Relaxed structures from a DFT study of Ti on Al's site at the threading edge (a-type) dislocation in AlN (P63mc)

They can include metastable forms and reference structures, such as a clean host or a free molecule. Learned potentials proposed many of the starting structures, and made any amorphous part.

The defect in the perfect supercell (Al335N336Ti, charge -1, net moment 2 μB), relaxed in r2SCAN:
672
Lattice="17.088 -18.8346 0 20.1949 18.8346 0 0 0 9.9566" pbc="T T T"
N 15.528 -14.336 1.885
N 18.649 -14.336 1.885
N 21.756 -14.345 1.879
N 10.869 -11.656 1.884
N 17.088 -11.651 1.878
N 23.307 -11.656 1.884
N 13.973 -11.649 1.884
N 20.203 -11.649 1.884
N 9.319 -8.968 1.885
N 12.424 -8.963 1.885
N 15.533 -8.963 1.884
N 18.644 -8.963 1.884
N 21.753 -8.962 1.885
N 24.858 -8.967 1.885
N 7.768 -6.28 1.885
N 10.873 -6.276 1.885
N 13.981 -6.275 1.885
N 17.088 -6.275 1.885
N 20.196 -6.275 1.886
N 23.304 -6.275 1.886
N 26.409 -6.278 1.886
N 29.515 -6.281 1.885
N 6.217 -3.591 1.884
N 9.322 -3.587 1.885
N 12.429 -3.586 1.886
N 15.535 -3.586 1.886
N 18.642 -3.586 1.886
N 21.749 -3.586 1.886
N 24.855 -3.586 1.886
N 27.96 -3.589 1.885
N 31.066 -3.592 1.884
N 1.562 -0.91 1.885
N 4.668 -0.901 1.878
N 7.772 -0.897 1.884
N 10.878 -0.896 1.885
N 13.983 -0.896 1.886
N 17.089 -0.896 1.887
N 20.195 -0.896 1.887
N 23.3 -0.896 1.887
N 26.405 -0.897 1.886
N 29.51 -0.898 1.884
N 32.615 -0.901 1.878
N 35.721 -0.91 1.885
N 3.122 1.793 1.885
N 6.227 1.796 1.884
N 9.329 1.795 1.885
N 12.432 1.794 1.886
N 15.536 1.794 1.887
N 18.642 1.794 1.887
N 21.747 1.794 1.887
N 24.851 1.794 1.886
N 27.954 1.794 1.885
N 31.056 1.795 1.884
N 34.161 1.793 1.885
N 7.773 4.487 1.884
N 10.878 4.485 1.886
N 13.983 4.484 1.887
N 17.089 4.483 1.887
N 20.194 4.483 1.887
N 23.3 4.484 1.887
N 26.405 4.484 1.886
N 29.51 4.486 1.884
N 32.615 4.488 1.879
N 9.324 7.176 1.885
N 12.429 7.174 1.886
N 15.535 7.173 1.887
N 18.641 7.172 1.887
N 21.747 7.173 1.886
N 24.853 7.173 1.886
N 27.959 7.175 1.885
N 10.875 9.865 1.886
N 13.981 9.862 1.886
N 17.087 9.861 1.886
N 20.194 9.861 1.885
N 23.301 9.862 1.885
N 26.408 9.863 1.885
N 15.532 12.549 1.885
N 18.641 12.55 1.884
N 21.748 12.55 1.884
N 24.857 12.549 1.885
N 17.083 15.234 1.884
N 20.195 15.238 1.879
N 23.306 15.235 1.884
N 17.088 -17.041 1.955
Al 17.088 -15.266 2.456
Al 13.984 -15.249 2.462
Al 20.192 -15.248 2.462
Al 12.427 -12.557 2.471
Al 15.534 -12.552 2.468
Al 18.642 -12.552 2.468
Al 21.749 -12.557 2.471
Al 10.874 -9.865 2.474
Al 13.979 -9.862 2.474
Al 17.088 -9.865 2.471
Al 20.197 -9.862 2.474
Al 23.303 -9.865 2.474
Al 26.409 -9.866 2.475
Al 9.32 -7.175 2.474
Al 12.426 -7.173 2.475
Al 15.534 -7.174 2.474
Al 18.642 -7.174 2.474
Al 21.75 -7.173 2.475
Al 24.856 -7.174 2.475
Al 27.962 -7.175 2.475
Al 4.662 -4.488 2.474
Al 7.767 -4.485 2.474
Al 10.874 -4.483 2.475
Al 13.981 -4.484 2.475
Al 17.088 -4.484 2.475
Al 20.195 -4.484 2.476
Al 23.302 -4.483 2.476
Al 26.409 -4.484 2.475
Al 29.515 -4.485 2.474
Al 3.11 -1.796 2.468
Al 6.214 -1.794 2.471
Al 9.321 -1.793 2.474
Al 12.428 -1.793 2.475
Al 15.535 -1.794 2.476
Al 18.641 -1.794 2.476
Al 21.748 -1.793 2.476
Al 24.855 -1.793 2.476
Al 27.962 -1.794 2.474
Al 31.069 -1.794 2.471
Al 34.173 -1.796 2.468
Al 1.537 0.906 2.456
Al 4.664 0.895 2.468
Al 7.771 0.897 2.474
Al 10.877 0.897 2.475
Al 13.982 0.897 2.476
Al 17.088 0.897 2.476
Al 20.195 0.897 2.476
Al 23.301 0.897 2.476
Al 26.406 0.897 2.475
Al 29.512 0.897 2.474
Al 32.619 0.895 2.468
Al 35.746 0.906 2.456
Al 6.214 3.588 2.471
Al 9.322 3.588 2.474
Al 12.428 3.587 2.476
Al 15.535 3.587 2.476
Al 18.642 3.587 2.476
Al 21.748 3.587 2.476
Al 24.854 3.588 2.475
Al 27.961 3.588 2.474
Al 31.069 3.588 2.471
Al 7.768 6.279 2.474
Al 10.874 6.278 2.475
Al 13.981 6.278 2.476
Al 17.088 6.278 2.476
Al 20.195 6.278 2.476
Al 23.301 6.278 2.476
Al 26.408 6.278 2.475
Al 29.515 6.278 2.474
Al 12.427 8.968 2.476
Al 15.534 8.968 2.475
Al 18.642 8.968 2.475
Al 21.748 8.968 2.475
Al 24.855 8.968 2.475
Al 27.962 8.968 2.475
Al 13.98 11.657 2.475
Al 17.088 11.658 2.474
Al 20.195 11.658 2.474
Al 23.302 11.658 2.474
Al 26.41 11.657 2.475
Al 15.533 14.346 2.474
Al 18.642 14.35 2.471
Al 21.747 14.35 2.471
Al 20.195 17.044 2.462
N 13.974 -15.243 4.359
N 17.088 -15.236 4.381
N 20.203 -15.242 4.359
N 12.424 -12.553 4.371
N 21.753 -12.553 4.371
N 15.532 -12.543 4.366
N 18.644 -12.543 4.366
N 10.872 -9.864 4.373
N 13.979 -9.858 4.373
N 17.088 -9.859 4.372
N 20.198 -9.858 4.373
N 23.304 -9.863 4.374
N 26.41 -9.865 4.375
N 9.321 -7.175 4.374
N 12.427 -7.171 4.374
N 15.535 -7.171 4.374
N 18.642 -7.17 4.374
N 21.75 -7.171 4.375
N 24.856 -7.174 4.375
N 27.961 -7.176 4.375
N 4.665 -4.491 4.373
N 7.77 -4.486 4.374
N 10.875 -4.483 4.374
N 13.982 -4.482 4.375
N 17.089 -4.482 4.375
N 20.195 -4.482 4.375
N 23.302 -4.482 4.375
N 26.407 -4.485 4.375
N 29.513 -4.487 4.374
N 3.117 -1.803 4.366
N 6.219 -1.796 4.372
N 9.324 -1.794 4.374
N 12.43 -1.793 4.375
N 15.536 -1.793 4.376
N 18.642 -1.793 4.376
N 21.748 -1.793 4.376
N 24.853 -1.793 4.375
N 27.958 -1.795 4.374
N 31.064 -1.797 4.372
N 34.166 -1.803 4.366
N 1.563 0.891 4.381
N 4.673 0.893 4.366
N 7.775 0.896 4.373
N 10.879 0.897 4.375
N 13.984 0.897 4.376
N 17.089 0.897 4.376
N 20.194 0.897 4.376
N 23.299 0.897 4.376
N 26.404 0.896 4.375
N 29.508 0.895 4.373
N 32.61 0.892 4.366
N 35.72 0.891 4.381
N 6.219 3.59 4.371
N 9.325 3.588 4.374
N 12.43 3.587 4.375
N 15.536 3.587 4.376
N 18.641 3.587 4.376
N 21.747 3.587 4.376
N 24.853 3.587 4.375
N 27.958 3.588 4.374
N 31.064 3.589 4.371
N 7.77 6.28 4.374
N 10.876 6.278 4.375
N 13.982 6.277 4.376
N 17.088 6.277 4.376
N 20.194 6.277 4.376
N 23.301 6.277 4.375
N 26.407 6.278 4.375
N 29.513 6.279 4.373
N 12.427 8.967 4.375
N 15.534 8.966 4.375
N 18.641 8.966 4.375
N 21.748 8.966 4.375
N 24.855 8.967 4.375
N 27.962 8.968 4.374
N 13.979 11.656 4.375
N 17.087 11.655 4.374
N 20.195 11.655 4.374
N 23.302 11.656 4.374
N 26.41 11.656 4.374
N 15.529 14.343 4.373
N 18.64 14.345 4.371
N 21.749 14.345 4.371
N 20.195 17.032 4.359
Al 15.531 -14.347 4.948
Al 18.645 -14.347 4.948
Al 1.555 -0.902 4.948
Al 35.728 -0.902 4.948
Al 3.112 1.795 4.948
Al 34.171 1.795 4.948
Al 17.088 -17.041 4.963
Al 21.746 -14.351 4.96
Al 10.875 -11.66 4.962
Al 13.98 -11.658 4.959
Al 17.088 -11.66 4.96
Al 20.196 -11.657 4.959
Al 23.302 -11.66 4.962
Al 9.321 -8.969 4.963
Al 12.427 -8.967 4.963
Al 15.535 -8.968 4.962
Al 18.642 -8.968 4.962
Al 21.75 -8.967 4.963
Al 24.856 -8.969 4.964
Al 7.767 -6.278 4.963
Al 10.873 -6.277 4.964
Al 13.981 -6.278 4.964
Al 17.088 -6.278 4.964
Al 20.195 -6.278 4.964
Al 23.303 -6.277 4.964
Al 26.409 -6.278 4.964
Al 29.516 -6.279 4.964
Al 6.214 -3.588 4.962
Al 9.32 -3.587 4.963
Al 12.427 -3.587 4.964
Al 15.535 -3.587 4.965
Al 18.642 -3.587 4.965
Al 21.749 -3.587 4.965
Al 24.856 -3.587 4.965
Al 27.962 -3.588 4.964
Al 31.069 -3.588 4.962
Al 4.66 -0.897 4.96
Al 7.767 -0.897 4.962
Al 10.874 -0.897 4.964
Al 13.981 -0.897 4.965
Al 17.088 -0.897 4.965
Al 20.195 -0.897 4.965
Al 23.302 -0.897 4.965
Al 26.409 -0.897 4.964
Al 29.516 -0.897 4.962
Al 32.623 -0.897 4.96
Al 6.216 1.794 4.959
Al 9.323 1.794 4.963
Al 12.429 1.794 4.965
Al 15.535 1.794 4.965
Al 18.641 1.794 4.965
Al 21.748 1.794 4.965
Al 24.854 1.794 4.965
Al 27.96 1.794 4.963
Al 31.067 1.793 4.959
Al 7.767 4.484 4.963
Al 10.874 4.484 4.964
Al 13.981 4.484 4.965
Al 17.088 4.484 4.965
Al 20.195 4.484 4.965
Al 23.301 4.484 4.965
Al 26.408 4.484 4.964
Al 29.516 4.484 4.962
Al 32.625 4.483 4.96
Al 9.321 7.175 4.964
Al 12.428 7.174 4.965
Al 15.535 7.175 4.965
Al 18.641 7.175 4.965
Al 21.748 7.175 4.965
Al 24.855 7.175 4.964
Al 27.962 7.174 4.963
Al 10.874 9.865 4.964
Al 13.981 9.864 4.965
Al 17.088 9.865 4.964
Al 20.195 9.865 4.964
Al 23.302 9.865 4.964
Al 26.409 9.864 4.964
Al 15.534 12.554 4.963
Al 18.642 12.556 4.963
Al 21.748 12.556 4.962
Al 24.856 12.555 4.963
Al 17.087 15.245 4.959
Al 20.195 15.249 4.96
Al 23.303 15.245 4.959
N 15.515 -14.333 6.837
N 18.661 -14.333 6.837
N 1.558 -0.922 6.837
N 35.725 -0.923 6.837
N 3.131 1.803 6.837
N 34.152 1.802 6.837
N 17.088 -17.041 6.912
N 21.756 -14.346 6.861
N 10.87 -11.656 6.862
N 17.088 -11.654 6.861
N 23.307 -11.655 6.862
N 13.973 -11.649 6.857
N 20.203 -11.649 6.857
N 9.319 -8.968 6.863
N 12.424 -8.963 6.862
N 15.534 -8.964 6.862
N 18.643 -8.964 6.862
N 21.753 -8.963 6.862
N 24.858 -8.966 6.864
N 7.768 -6.279 6.863
N 10.873 -6.276 6.863
N 13.981 -6.275 6.863
N 17.088 -6.275 6.863
N 20.196 -6.275 6.864
N 23.304 -6.275 6.864
N 26.409 -6.278 6.864
N 29.515 -6.28 6.864
N 6.216 -3.59 6.862
N 9.322 -3.587 6.863
N 12.429 -3.586 6.864
N 15.535 -3.586 6.864
N 18.642 -3.586 6.865
N 21.748 -3.586 6.865
N 24.855 -3.586 6.864
N 27.96 -3.589 6.863
N 31.066 -3.591 6.862
N 4.664 -0.899 6.861
N 7.772 -0.897 6.862
N 10.877 -0.897 6.864
N 13.983 -0.896 6.865
N 17.089 -0.896 6.865
N 20.195 -0.896 6.865
N 23.3 -0.896 6.865
N 26.406 -0.897 6.864
N 29.511 -0.898 6.862
N 32.618 -0.9 6.861
N 6.227 1.796 6.857
N 9.328 1.795 6.862
N 12.432 1.794 6.864
N 15.536 1.794 6.865
N 18.642 1.794 6.865
N 21.747 1.794 6.865
N 24.851 1.794 6.864
N 27.955 1.794 6.862
N 31.056 1.795 6.857
N 7.773 4.487 6.862
N 10.878 4.485 6.864
N 13.983 4.484 6.865
N 17.089 4.483 6.865
N 20.194 4.483 6.865
N 23.3 4.484 6.865
N 26.405 4.484 6.864
N 29.51 4.486 6.862
N 32.616 4.488 6.861
N 9.324 7.176 6.863
N 12.429 7.174 6.864
N 15.535 7.173 6.865
N 18.641 7.173 6.865
N 21.747 7.173 6.864
N 24.853 7.173 6.864
N 27.959 7.175 6.863
N 10.875 9.865 6.864
N 13.981 9.862 6.864
N 17.087 9.861 6.864
N 20.194 9.861 6.864
N 23.301 9.862 6.864
N 26.408 9.863 6.863
N 15.532 12.549 6.862
N 18.64 12.55 6.862
N 21.749 12.55 6.862
N 24.857 12.55 6.862
N 17.083 15.235 6.857
N 20.195 15.239 6.861
N 23.306 15.235 6.857
Al 13.986 -15.25 7.447
Al 17.088 -15.203 7.441
Al 20.19 -15.249 7.447
Al 12.428 -12.556 7.449
Al 21.749 -12.556 7.449
Al 1.591 0.875 7.441
Al 35.691 0.875 7.441
Al 6.214 3.588 7.449
Al 31.069 3.587 7.449
Al 18.641 14.349 7.449
Al 21.749 14.35 7.449
Al 20.195 17.046 7.447
Al 15.529 -12.553 7.451
Al 18.647 -12.553 7.451
Al 10.874 -9.865 7.452
Al 13.979 -9.862 7.451
Al 17.088 -9.866 7.452
Al 20.197 -9.862 7.451
Al 23.303 -9.865 7.452
Al 26.409 -9.866 7.453
Al 9.32 -7.175 7.453
Al 12.426 -7.173 7.452
Al 15.534 -7.174 7.453
Al 18.642 -7.174 7.453
Al 21.75 -7.173 7.453
Al 24.856 -7.174 7.453
Al 27.962 -7.175 7.453
Al 4.662 -4.488 7.451
Al 7.767 -4.484 7.452
Al 10.874 -4.483 7.453
Al 13.981 -4.484 7.453
Al 17.088 -4.484 7.454
Al 20.195 -4.484 7.454
Al 23.302 -4.483 7.454
Al 26.409 -4.484 7.453
Al 29.515 -4.485 7.453
Al 3.107 -1.8 7.451
Al 6.213 -1.794 7.451
Al 9.321 -1.793 7.452
Al 12.428 -1.794 7.454
Al 15.535 -1.794 7.454
Al 18.641 -1.794 7.454
Al 21.748 -1.793 7.454
Al 24.855 -1.793 7.454
Al 27.962 -1.794 7.453
Al 31.069 -1.794 7.452
Al 34.176 -1.8 7.451
Al 4.666 0.9 7.451
Al 7.771 0.898 7.451
Al 10.876 0.897 7.453
Al 13.982 0.897 7.454
Al 17.088 0.897 7.455
Al 20.195 0.897 7.455
Al 23.301 0.897 7.454
Al 26.406 0.897 7.453
Al 29.512 0.897 7.451
Al 32.617 0.9 7.451
Al 9.322 3.588 7.452
Al 12.428 3.587 7.454
Al 15.535 3.587 7.454
Al 18.642 3.587 7.455
Al 21.748 3.587 7.454
Al 24.854 3.588 7.454
Al 27.961 3.588 7.452
Al 7.768 6.278 7.452
Al 10.874 6.278 7.453
Al 13.981 6.278 7.454
Al 17.088 6.278 7.454
Al 20.195 6.278 7.454
Al 23.301 6.278 7.454
Al 26.408 6.278 7.453
Al 29.515 6.278 7.451
Al 12.427 8.968 7.454
Al 15.534 8.968 7.454
Al 18.642 8.968 7.453
Al 21.748 8.968 7.453
Al 24.855 8.968 7.453
Al 27.962 8.968 7.452
Al 13.98 11.657 7.453
Al 17.088 11.658 7.452
Al 20.195 11.658 7.452
Al 23.302 11.658 7.452
Al 26.409 11.657 7.452
Al 15.533 14.346 7.451
N 17.088 -15.014 9.288
N 12.42 -12.55 9.349
N 15.509 -12.507 9.347
N 18.667 -12.507 9.347
N 21.757 -12.549 9.35
N 17.088 -9.851 9.35
N 3.136 -1.84 9.347
N 6.226 -1.8 9.35
N 31.057 -1.801 9.35
N 34.146 -1.841 9.347
N 1.755 0.781 9.288
N 35.528 0.78 9.288
N 4.715 0.895 9.347
N 32.568 0.894 9.347
N 6.224 3.592 9.35
N 31.059 3.591 9.35
N 18.639 14.339 9.35
N 21.75 14.339 9.35
N 13.976 -15.245 9.35
N 20.2 -15.244 9.35
N 10.871 -9.862 9.352
N 23.306 -9.861 9.352
N 26.411 -9.865 9.353
N 13.972 -9.847 9.35
N 20.205 -9.846 9.35
N 9.321 -7.175 9.352
N 12.425 -7.167 9.352
N 15.534 -7.168 9.352
N 18.643 -7.168 9.352
N 21.752 -7.167 9.352
N 24.856 -7.173 9.353
N 27.961 -7.177 9.353
N 4.672 -4.502 9.35
N 7.772 -4.488 9.352
N 10.876 -4.482 9.353
N 13.982 -4.481 9.353
N 17.089 -4.481 9.353
N 20.195 -4.481 9.354
N 23.302 -4.481 9.354
N 26.407 -4.485 9.353
N 29.511 -4.489 9.352
N 9.327 -1.795 9.352
N 12.431 -1.793 9.353
N 15.536 -1.792 9.354
N 18.642 -1.792 9.354
N 21.747 -1.793 9.354
N 24.852 -1.793 9.353
N 27.956 -1.796 9.352
N 7.788 0.896 9.35
N 10.883 0.897 9.353
N 13.985 0.897 9.354
N 17.089 0.897 9.354
N 20.194 0.897 9.354
N 23.298 0.897 9.354
N 26.4 0.896 9.353
N 29.494 0.895 9.35
N 9.327 3.589 9.352
N 12.431 3.588 9.354
N 15.536 3.587 9.354
N 18.641 3.587 9.354
N 21.747 3.587 9.354
N 24.852 3.587 9.354
N 27.956 3.588 9.352
N 7.773 6.282 9.351
N 10.877 6.278 9.353
N 13.982 6.277 9.354
N 17.088 6.276 9.354
N 20.194 6.276 9.354
N 23.3 6.277 9.354
N 26.406 6.278 9.353
N 29.511 6.28 9.351
N 12.427 8.966 9.353
N 15.534 8.965 9.354
N 18.641 8.965 9.353
N 21.748 8.965 9.353
N 24.855 8.966 9.353
N 27.961 8.968 9.352
N 13.977 11.652 9.352
N 17.086 11.653 9.352
N 20.194 11.652 9.351
N 23.303 11.653 9.352
N 26.412 11.653 9.352
N 15.523 14.332 9.35
N 20.195 17.035 9.35
Ti 17.088 -17.041 9.694
Al 15.528 -14.307 9.94
Al 18.648 -14.307 9.94
Al 21.749 -14.349 9.936
Al 10.871 -11.659 9.94
Al 17.088 -11.655 9.932
Al 23.305 -11.658 9.941
Al 13.968 -11.641 9.941
Al 20.208 -11.641 9.941
Al 9.319 -8.969 9.942
Al 12.423 -8.962 9.941
Al 15.533 -8.966 9.94
Al 18.643 -8.965 9.94
Al 21.754 -8.961 9.942
Al 24.857 -8.968 9.942
Al 7.767 -6.279 9.941
Al 10.873 -6.275 9.942
Al 13.98 -6.276 9.942
Al 17.088 -6.277 9.942
Al 20.196 -6.276 9.942
Al 23.304 -6.275 9.943
Al 26.409 -6.278 9.943
Al 29.515 -6.28 9.942
Al 6.215 -3.59 9.939
Al 9.321 -3.587 9.941
Al 12.428 -3.587 9.942
Al 15.535 -3.587 9.943
Al 18.642 -3.587 9.943
Al 21.749 -3.587 9.943
Al 24.856 -3.586 9.943
Al 27.962 -3.588 9.942
Al 31.067 -3.591 9.94
Al 1.587 -0.924 9.94
Al 4.664 -0.899 9.932
Al 7.77 -0.897 9.94
Al 10.876 -0.897 9.942
Al 13.982 -0.897 9.943
Al 17.088 -0.897 9.943
Al 20.195 -0.897 9.944
Al 23.301 -0.897 9.943
Al 26.407 -0.897 9.942
Al 29.512 -0.897 9.94
Al 32.619 -0.899 9.932
Al 35.696 -0.924 9.94
Al 3.147 1.779 9.94
Al 6.236 1.796 9.941
Al 9.329 1.795 9.942
Al 12.431 1.794 9.943
Al 15.536 1.794 9.944
Al 18.641 1.794 9.944
Al 21.747 1.794 9.944
Al 24.852 1.794 9.943
Al 27.953 1.794 9.942
Al 31.047 1.795 9.941
Al 34.136 1.778 9.94
Al 7.77 4.487 9.941
Al 10.876 4.485 9.943
Al 13.982 4.484 9.943
Al 17.088 4.484 9.944
Al 20.195 4.484 9.944
Al 23.301 4.484 9.943
Al 26.407 4.485 9.942
Al 29.513 4.486 9.941
Al 32.622 4.485 9.936
Al 9.322 7.176 9.942
Al 12.428 7.174 9.943
Al 15.535 7.174 9.943
Al 18.641 7.174 9.943
Al 21.748 7.174 9.943
Al 24.855 7.174 9.943
Al 27.961 7.175 9.942
Al 10.875 9.865 9.943
Al 13.98 9.862 9.943
Al 17.088 9.863 9.943
Al 20.195 9.863 9.942
Al 23.302 9.864 9.942
Al 26.409 9.863 9.942
Al 15.531 12.548 9.942
Al 24.859 12.548 9.942
Al 18.642 12.552 9.941
Al 21.748 12.553 9.941
Al 17.079 15.226 9.941
Al 20.195 15.246 9.936
Al 23.311 15.226 9.941
